When the reaction O-H* + MoO2Cl2 → O-MoO2Cl* + HCl at a full inhibitor layer of benzotriazole (bound by benzotriazole + OH* → C6H4N3* + H2O; 2.1 per nm²) on amorphous SiO2 with 4.1 OH per nm² (1.45 nm² cell) is calculated with optB88-vdW//r²SCAN+rVV10 (remark: not checked against measurements; one patch of a glass that a learned potential made; the slab has a lower form), the transition-state energy (relative to the separated reactants) is 0.21 eV, the activation barrier (from the adsorbed state) is 1.35 eV, the reaction energy (from the separated reactants to the adsorbed products) is -0.18 eV and the reaction energy (from the separated reactants to the separated products) is 0.30 eV.